Calculated properties

With LAK on r2SCAN geometries, we obtain for an In atom (bonded to 5 O; to 4 O without the defect; 3.27 Å from the defect) at an O vacancy (charge 0; the missing O was bonded to 3 In and 1 Zn; nearest metals In at 1.5 Å, In at 2.0 Å, Zn at 2.8 Å, In at 2.8 Å and In at 3.3 Å) in amorphous InGaZnO4 of low density (5.24 g/cm³) (remark: such values missed their lab check, which had only other elements; a learned potential made the glass) a ¹¹⁵In NQCC (C_Q) of 210 MHz.
With HSE06 on r2SCAN geometries, we obtain for an In atom (bonded to 5 O; 2.78 Å from the defect) at interstitial H (charge +1; as a hydroxyl; nearest metals In at 2.5 Å, In at 2.6 Å, In at 2.7 Å, In at 2.8 Å and In at 3.0 Å) in amorphous In2O3 (remark: such values missed their lab check, which had only other elements; a learned potential made the glass; the sign means little, as η is near 1) a ¹¹⁵In NQCC (C_Q) of -204 MHz.
With HSE06 on r2SCAN geometries, we obtain for an In atom (bonded to 5 O; 3.56 Å from the defect) at an O vacancy holding one H (charge -1; as H on metal; the missing O was bonded to 4 In; nearest metals In at 2.2 Å, In at 2.2 Å, In at 2.2 Å, In at 2.3 Å and In at 3.6 Å) in amorphous 10:1:1 indium-gallium-zinc oxide (remark: such values missed their lab check, which had only other elements; a learned potential made the glass; it may ionize in a larger cell; metals trap two of the electrons, and in HSE06 such forms are almost never as stable as charge +1; the sign means little, as η is near 1) a ¹¹⁵In NQCC (C_Q) of 258 MHz.
With LAK on r2SCAN geometries, we obtain for an In atom (with a share of the trapped electrons; neighbours O at 2.20, 2.21, 2.33, 2.37 and 2.39 Å; nearest metal In at 3.18 Å; 2.86 Å from the defect) at interstitial H (charge -1; as a hydroxyl; nearest metals Zn at 2.5 Å, In at 2.7 Å, In at 2.7 Å, In at 2.9 Å and Ga at 3.1 Å) in amorphous 4:2:3 indium-gallium-zinc oxide (remark: such values missed their lab check, which had only other elements; a learned potential made the glass; it may ionize in a larger cell; metals trap two of the electrons, and in HSE06 such forms are almost never as stable as charge +1; the sign means little, as η is near 1) a ¹¹⁵In NQCC (C_Q) of 83 MHz and a quadrupolar asymmetry parameter η_Q of 0.86.
With HSE06 on r2SCAN geometries, we obtain for an In atom (bonded to 6 O; 3.70 Å from the defect) at interstitial H (charge -1; as H on metal; nearest metals In at 1.8 Å, Zn at 2.1 Å, In at 2.6 Å, Zn at 2.8 Å and In at 3.0 Å) in amorphous 4:1:1 indium-gallium-zinc oxide (remark: such values missed their lab check, which had only other elements; a learned potential made the glass; usually not the lowest form at this charge) a ¹¹⁵In NQCC (C_Q) of -191 MHz.
With LAK on r2SCAN geometries, we obtain for an In atom (neighbours O at 2.04, 2.11, 2.13, 2.16, 2.17 and 2.54 Å; nearest metal Zn at 3.16 Å; 3.64 Å from the defect) at an O vacancy (charge +2; the missing O was bonded to 1 In and 2 Ga; nearest metals Ga at 2.3 Å, In at 2.5 Å, Ga at 2.6 Å, In at 3.1 Å and In at 3.6 Å) in amorphous 2:1:1 indium-gallium-zinc oxide (remark: such values missed their lab check, which had only other elements; a learned potential made the glass) a ¹¹⁵In NQCC (C_Q) of 249 MHz and a quadrupolar asymmetry parameter η_Q of 0.64.
Calculations on an In atom (bonded to 5 O; 3.56 Å from the defect) at interstitial H (charge -1; as H on metal; nearest metals Zn at 1.6 Å, Zn at 1.7 Å, Zn at 2.7 Å, Zn at 2.7 Å and Zn at 2.8 Å) in amorphous In-Zn-O with In:Zn = 1:5 with DFT-r2SCAN (remark: such values missed their lab check, which had only other elements; a learned potential made the glass; usually not the lowest form at this charge) yield a ¹¹⁵In NQCC (C_Q) of 127 MHz and a quadrupolar asymmetry parameter η_Q of 0.61.
Calculations on an In atom (bonded to 5 O; 3.78 Å from the defect) at interstitial H (charge -1; as a hydroxyl; nearest metals Zn at 2.5 Å, In at 2.7 Å, Zn at 2.7 Å, In at 3.0 Å and Ga at 3.1 Å) in amorphous In-Ga-Zn oxide (In:Ga:Zn = 2:2:1) with LAK on r2SCAN geometries (remark: such values missed their lab check, which had only other elements; a learned potential made the glass; metals trap two of the electrons, and in HSE06 such forms are almost never as stable as charge +1) yield a ¹¹⁵In NQCC (C_Q) of 96 MHz.
With DFT-r2SCAN, we obtain for an In atom (bonded to 5 O at 2.05 to 2.34 Å) in amorphous 3:1:2 indium-gallium-zinc oxide (defect-free, melt-quenched sample 5) (remark: such values missed their lab check, which had only other elements; a learned potential made the glass) a ¹¹⁵In NQCC (C_Q) of -139 MHz and a quadrupolar asymmetry parameter η_Q of 0.77.